Computed values

r2SCAN ΔSCF on r2SCAN+rVV10 geometries predicts that a surface Si atom (bonded to H and 2 Si, and to C of the adsorbate; 0.1 Å above the adsorbate-free surface's top heavy atom) beside reacted hexafluorobutadiene (split into C4F5 (on Si) and F (on Si)) on H-terminated Si(100)-(2×1) (one H per dimer atom) (coverage 0.85 per nm²) (remark: its lab check passed, but had no case like this; other products may be lower) has a binding energy Eb of the silicon 2p3/2 level with respect to the vacuum level of the surface without adsorbates (calibrated to one measured line) of 104.49 eV, a XPS chemical shift of Si 2p3/2 from the substrate component of 0.65 eV, an initial-state component of the Si 2p3/2 binding energy shift with respect to the substrate line of 0.21 eV and a Si 2p3/2 core-level shift from the substrate line (final-state part only) of 0.44 eV.
r2SCAN ΔSCF on r2SCAN+rVV10 geometries predicts that a Si atom (in C3H9Si; bonded to 3 C, and to O of the surface) of the adsorbed product of the step O-H* + SiMe3(NMe2) → O-SiMe3* + HNMe2 on hydroxylated α-quartz SiO2(0001) (9.7 geminal OH/nm²) (coverage 0.70 per nm²) (remark: its lab check passed, but had no case like this; the product may have lower forms) has a binding energy Eb of the silicon 2p3/2 level with respect to the vacuum level of the surface without adsorbates (calibrated to one measured line) of 106.56 eV, a XPS chemical shift of Si 2p3/2 from the substrate component of -2.13 eV, an initial-state component of the Si 2p3/2 binding energy shift with respect to the substrate line of -1.95 eV and a Si 2p3/2 core-level shift from the substrate line (final-state part only) of -0.18 eV.